First-principles data

| Crystal | System | Functional | Remark | Initial-state Ga 1s binding-energy shift (relative to its element's mean in the defect-free film) [eV] | Initial-state Ga 1s binding-energy shift (relative to the same atom without the defect) [eV] |
|---|---|---|---|---|---|
| amorphous In-Ga oxide (In:Ga = 1:5) | Ga atom (bonded to 5 O; 3.95 Å from the defect) at an O vacancy holding one H (charge -1; as H on metal; the missing O was bonded to 1 In and 2 Ga; nearest metals Ga at 1.3 Å, Ga at 2.0 Å, In at 2.2 Å, Ga at 3.5 Å and Ga at 3.6 Å) | r²SCAN | not checked against measurements; a learned potential made the glass; metals trap two of the electrons, and in HSE06 such forms are almost never as stable as charge +1; without the cell's charged background, about 0.2 eV higher per unit of positive charge; with the core hole its sign may differ | -0.06 | -0.01 |
| gallium zinc oxide (amorphous, 2 Ga per 1 Zn) | Ga atom (with a share of the trapped electrons; neighbours O at 1.88, 1.89 and 1.95 Å; nearest metal Ga at 2.62 Å; 1.5 Å from the defect) at an O vacancy (charge 0; the missing O was bonded to 2 Ga and 1 Zn; nearest metals Ga at 1.5 Å, Ga at 1.5 Å, Zn at 2.3 Å, Ga at 2.9 Å and Ga at 3.3 Å) | r²SCAN | not checked against measurements; a learned potential made the glass; with the core hole its sign may differ | 0.15 | 0.23 |
| gallium zinc oxide (amorphous, 1 Ga per 1 Zn) | Ga atom (bonded to 4 O; 3.20 Å from the defect) at interstitial H (charge -1; as a hydroxyl; nearest metals Zn at 2.4 Å, Ga at 2.5 Å, Ga at 2.6 Å, Zn at 2.7 Å and Ga at 3.0 Å) | r²SCAN | not checked against measurements; a learned potential made the glass; metals trap two of the electrons; includes a lasting rearrangement of the glass; without the cell's charged background, about 0.2 eV higher per unit of positive charge; with the core hole its sign may differ | 0.22 | 0.00 |
| InGaZnO4 (amorphous) | Ga atom (bonded to 4 O; 2.55 Å from the defect) at interstitial H (charge -1; as a hydroxyl; nearest metals Ga at 2.6 Å, Ga at 2.7 Å, In at 2.9 Å, Ga at 3.0 Å and Ga at 3.4 Å) | r²SCAN | not checked against measurements; a learned potential made the glass; metals trap two of the electrons, and in HSE06 such forms are almost never as stable as charge +1; includes a lasting rearrangement of the glass; without the cell's charged background, about 0.2 eV higher per unit of positive charge; with the core hole its sign may differ | 0.11 | 0.36 |
| indium gallium oxide (amorphous, 1 In per 1 Ga) | Ga atom (bonded to 4 O; 3.20 Å from the defect) at an O vacancy holding one H (charge -1; as H on metal; the missing O was bonded to 2 In and 1 Ga; nearest metals Ga at 1.5 Å, In at 1.8 Å, In at 2.3 Å, Ga at 3.0 Å and Ga at 3.3 Å) | r²SCAN | not checked against measurements; a learned potential made the glass; it may ionize in a larger cell; metals trap two of the electrons, and in HSE06 such forms are almost never as stable as charge +1; without the cell's charged background, about 0.2 eV higher per unit of positive charge; with the core hole its sign may differ | 0.08 | 0.18 |
| gallium zinc oxide (amorphous, 5 Ga per 1 Zn) | Ga atom (bonded to 5 O; 3.79 Å from the defect) at interstitial H (charge -1; as a hydroxyl; nearest metals Ga at 2.4 Å, Ga at 2.5 Å, Zn at 2.8 Å, Ga at 2.9 Å and Ga at 3.0 Å) | r²SCAN | not checked against measurements; a learned potential made the glass; metals trap two of the electrons; includes a lasting rearrangement of the glass; without the cell's charged background, about 0.2 eV higher per unit of positive charge; with the core hole its sign may differ | -0.24 | -0.09 |
| amorphous 1:4:1 indium-gallium-zinc oxide | Ga atom (bonded to 4 O; to 5 O without the defect; 2.02 Å from the defect) at an O vacancy (charge 0; the missing O was bonded to 1 In and 2 Ga; nearest metals Ga at 1.3 Å, In at 1.9 Å, Ga at 2.0 Å, Zn at 3.3 Å and Ga at 3.4 Å) | r²SCAN | not checked against measurements; a learned potential made the glass; with the core hole its sign may differ | 0.17 | 0.69 |
| indium gallium oxide (amorphous, 2 In per 1 Ga) | Ga atom (bonded to 4 O; 3.82 Å from the defect) at interstitial H (charge -1; as H on metal; nearest metals In at 1.9 Å, In at 2.0 Å, In at 2.3 Å, Ga at 3.2 Å and In at 3.3 Å) | r²SCAN | not checked against measurements; a learned potential made the glass; usually not the lowest form at this charge; without the cell's charged background, about 0.2 eV higher per unit of positive charge; with the core hole its sign may differ | -0.30 | -0.11 |
| Ga2O3 (amorphous) | Ga atom (bonded to 4 O; 3.59 Å from the defect) at an O vacancy holding one H (charge +1; as H on metal; the missing O was bonded to 3 Ga; nearest metals Ga at 1.8 Å, Ga at 2.2 Å, Ga at 2.3 Å, Ga at 3.1 Å and Ga at 3.6 Å) | r²SCAN | not checked against measurements; a learned potential made the glass; without the cell's charged background, about 0.2 eV higher per unit of positive charge; with the core hole its sign may differ | 0.18 | 0.02 |
| amorphous 2:3:1 indium-gallium-zinc oxide | Ga atom (bonded to 5 O; 3.68 Å from the defect) at an O vacancy holding one H (charge -1; as H on metal; the missing O was bonded to 2 In, 1 Ga and 1 Zn; nearest metals In at 2.1 Å, Zn at 2.1 Å, Ga at 2.3 Å, In at 2.9 Å and Ga at 3.4 Å) | r²SCAN | not checked against measurements; a learned potential made the glass; it may ionize in a larger cell; metals trap two of the electrons, and in HSE06 such forms are almost never as stable as charge +1; without the cell's charged background, about 0.2 eV higher per unit of positive charge; with the core hole its sign may differ | -0.64 | -0.02 |
| amorphous 1:3:6 indium-gallium-zinc oxide | Ga atom (with a share of the trapped electrons; neighbours O at 1.89, 1.92 and 1.96 Å; nearest metal Zn at 2.56 Å; 1.62 Å from the defect) at an O vacancy (charge 0; the missing O was bonded to 1 Ga and 2 Zn; nearest metals Zn at 1.3 Å, Ga at 1.6 Å, Ga at 2.8 Å, Zn at 2.9 Å and Zn at 3.4 Å) | r²SCAN | not checked against measurements; a learned potential made the glass; with the core hole its sign may differ | -0.07 | 0.53 |